r²SCAN on HSE06 geometries gives an arsenic–gallium defect pair (As_Ga–Ga_As) in GaAs (charge +1, spin 1/2, about Cs symmetry, nucleus: As with 4 Ga at 2.44 to 2.48 Å, 3.98 Å from the atom with the most spin, mean of 2 alike) (remark: probably depends on the cell's size; sensitive to the k-mesh; the isotropic part lacks core polarization; in a test radical the isotropic part was over 25% off the all-electron value) an isotropic hyperfine coupling to arsenic-75 of 52.2 MHz and a b(⁷⁵As) (anisotropic hf term, A∥ = a + 2b) of 26.4 MHz.